Task: estimate the r2SCAN+rVV10 result for a free-standing rutile (P42/mnm) SnO2(110) slab with 4 cation layers (2×1 slab, coverage of 4 HF per 43 Å² on each face) (remark: not checked against measurements).
Answer: Bader group charge averaged over surface OH species with 2-fold cation coordination -0.60 e